DFT results

At the vdW-DF2 level, ZrCl<sub>4</sub> adsorbate on the clean (0001) surface of cobalt (associative (non-dissociative) adsorption at 1.19 nm⁻²) shows a min. d(Zr–Co), adsorbate Zr to surface Co of 2.39 Å.

At the LAK on r2SCAN geometries level, a Zn atom (bonded to 5 O at 1.94 to 2.45 Å) in amorphous Ga-Zn-O with Ga:Zn = 1:2 (pristine structure from quench run 1) (remark: such values missed their lab check; a learned potential made the glass) shows a ⁶⁷Zn quadrupolar coupling constant C_Q of -13.8 MHz.